Computed values

Compound & System & Theory & Remark & Lower bound on the transition state's imaginary frequency [cm-1] \\
\hline
(2×1) Si0.5Ge0.5(100) with one hydrogen atom chemisorbed on each atom of the surface dimers & etch step (*Si)2Si(OH)2 + H2O(g) + H2O(g) → (*Si)Si(OH)3 + *SiH + H2O(g) (H2O breaking the Si-Si back bond, with a second H2O as the proton's relay; once the site has reacted with 1 H2O), Si site, nearest neighbors before the step: O 1.64 Å, O 1.65 Å, Si 2.36 Å, Si 2.36 Å, bond broken: 2.36 Å, cell area: 1.22 nm² & r²SCAN+rVV10 & one random arrangement of the alloy; so low a frequency is only rough & 111 \\